Computed values

## amorphous InGaZnO4, In atom (with a share of the trapped electrons; neighbours O at 2.08, 2.10 and 2.11 Å; nearest metal In at 2.95 Å; 6.15 Å from the defect) at an O vacancy holding one H (charge -1; as H on metal; the missing O was bonded to 3 In; nearest metals In at 1.9 Å, In at 2.0 Å, In at 2.2 Å, Zn at 3.0 Å and In at 3.1 Å)
LAK on r2SCAN geometries results
remark: such values missed their lab check, which had only other elements; a learned potential made the glass; it may ionize in a larger cell; metals trap two of the electrons, and in HSE06 such forms are almost never as stable as charge +1
C_Q(¹¹⁵In): 136 MHz
EFG tensor asymmetry: 0.16

## amorphous indium gallium oxide with an atomic In:Ga ratio of 3:1, In atom (bonded to 6 O; 3.41 Å from the defect) at interstitial H (charge +1; as a hydroxyl; nearest metals Ga at 2.3 Å, In at 2.6 Å, In at 2.8 Å, In at 3.0 Å and In at 3.0 Å)
r2SCAN results
remark: such values missed their lab check, which had only other elements; a learned potential made the glass
C_Q(¹¹⁵In): 285 MHz
EFG tensor asymmetry: 0.66

## a-InGaZnO (In:Ga:Zn = 4:2:3), In atom (bonded to 5 O; 3.73 Å from the defect) at an O vacancy holding one H (charge +1; as H on metal; the missing O was bonded to 1 In, 1 Ga and 2 Zn; nearest metals Zn at 1.9 Å, Zn at 2.0 Å, Ga at 2.9 Å, Ga at 3.0 Å and In at 3.7 Å)
LAK on r2SCAN geometries results
remark: such values missed their lab check, which had only other elements; a learned potential made the glass; includes a lasting rearrangement of the glass
C_Q(¹¹⁵In): 184 MHz

## a-InGaZnO (In:Ga:Zn = 1:1:2), In atom (bonded to 4 O and 1 H; to 5 O without the defect; 1.90 Å from the defect) at an O vacancy holding two H (charge +2; as one H on metal and a hydroxyl; the missing O was bonded to 1 In and 3 Zn; nearest metals Zn at 2.0 Å, Zn at 2.0 Å, In at 2.1 Å, Zn at 2.4 Å and Zn at 3.6 Å)
HSE06 on r2SCAN geometries results
remark: such values missed their lab check, which had only other elements; a learned potential made the glass
C_Q(¹¹⁵In): 203 MHz